{"formula": "hexagonal GdUH2I4", "sg": "P-6m2", "case": "at T = 300 K", "xc": "r2SCAN+rVV10", "phononic part of the thermal conductivity for heat flow along the crystallographic a axis [W m-1 K-1]": 7.9, "LTC along the b-axis [W m-1 K-1]": 7.9, "c-axis lattice thermal conductivity [W m-1 K-1]": 0.77}